Computed values

At the r2SCAN level, KTaO3 (space group Pm-3m) (+0.75% biaxial strain in the (110) plane) shows a strain energy per atom of 1.698 meV per atom and a direction-averaged in-plane stress σip (positive for tension) of 3.081 GPa.

According to PBEsol, corundum-type In2S3 (+1% equibiaxial strain in (10-10), other strain components zero) has a strain energy per atom of 2.315 meV per atom and a direction-averaged in-plane stress σip (positive for tension) of 1.651 GPa.

According to PET-MAD-S 1.6 (machine-learned potential), hexagonal SrTe (space group P6_3/mmc) (-2.4% [11-20] uniaxial strain) has a strain energy per atom of 3.041 meV per atom and a uniaxial stress σ (positive in tension) of -1.084 GPa.

At the r2SCAN level, rhombohedral Sc2InAl2N5 (space group R-3m) (-2.4% (0001) biaxial strain) shows a strain energy per atom of 22.07 meV per atom and a direction-averaged in-plane stress σip (positive for tension) of -14.40 GPa.

According to PBEsol+D3, w-InN (+3% [1-100] uniaxial strain) has a strain energy per atom of 5.817 meV per atom and a uniaxial stress σ (positive in tension) of 4.102 GPa.

According to r2SCAN, Hg2Zn3S2Te3 (space group Imm2) (-1% uniaxial strain along [100]) has a strain energy per atom of 0.528 meV per atom and a uniaxial stress σ (positive in tension) of -0.622 GPa.

According to Stillinger-Weber (force field), rhombohedral Cd4Zn3S5Te2 (space group R3m) (-0.5% (0001) biaxial strain) has a strain energy per atom of 0.611 meV per atom and a direction-averaged in-plane stress σip (positive for tension) of -0.796 GPa.

At the WC level, tetragonal Sr4SnTe5 (space group I4/mmm) (uniaxial strain ∥ [001]: +1.5%, transverse dimensions constant) shows a strain energy per atom of 2.312 meV per atom and a uniaxial stress σ (positive in tension) of 1.334 GPa.

According to PBEsol, tetragonal Cu4TiTe4 (space group I-42m) (-0.75% [110] uniaxial strain) has a strain energy per atom of 0.331 meV per atom and a uniaxial stress σ (positive in tension) of -0.618 GPa.

At the MACE-MPA-0 (machine-learned potential) level, tetragonal Ta5Pd2 (space group I4/mmm) (+2.4% equibiaxial strain in (001), other strain components zero) shows a strain energy per atom of 25.63 meV per atom and a direction-averaged in-plane stress σip (positive for tension) of 9.175 GPa.

At the PBEsol level, trigonal Mg2Cd2SSe3 (space group P3m1) (+1% (11-20) biaxial strain) shows a strain energy per atom of 1.142 meV per atom and a direction-averaged in-plane stress σip (positive for tension) of 0.706 GPa.

According to PBEsol, triclinic Ba3As2P4N8O6 (space group P-1) (uniaxial strain ∥ [001]: +2.4%, transverse dimensions constant) has a strain energy per atom of 4.526 meV per atom and a uniaxial stress σ (positive in tension) of 4.348 GPa.

At the PBEsol+D3(BJ) level, Be6S5O (space group P31m) (+1.6% biaxial strain in the (0001) plane, other dimensions held) shows a strain energy per atom of 5.545 meV per atom and a direction-averaged in-plane stress σip (positive for tension) of 4.325 GPa.

According to PBEsol, rhombohedral Be2Zn3Se4Te (space group R3m) (-3% (11-20) biaxial strain) has a strain energy per atom of 16.18 meV per atom and a direction-averaged in-plane stress σip (positive for tension) of -4.134 GPa.

According to PET-OMat-S+D3(BJ) (machine-learned potential), rocksalt CaO (space group Fm-3m) (+3% [110] uniaxial strain) has a strain energy per atom of 6.790 meV per atom and a uniaxial stress σ (positive in tension) of 5.327 GPa.

According to HSE06, cubic Ag3SbO4 (space group P-43n) (-2% [110] uniaxial strain) has a strain energy per atom of 0.450 meV per atom and a uniaxial stress σ (positive in tension) of -0.544 GPa.